Simulation summary

Compound, System, Method, Remark, NQCC C_Q for Ga-71 [MHz]
"a-InGaZnO4 (low density, 4.75 g/cc)", "Ga atom (bonded to 4 O; 3.51 Å from the defect) at interstitial H (charge -1; as H on metal; nearest metals Zn at 1.7 Å, In at 2.1 Å, Zn at 2.9 Å, In at 2.9 Å and Ga at 3.3 Å)", HSE06 on r2SCAN geometries, such values missed their lab check; a learned potential made the glass; usually not the lowest form at this charge, 19.0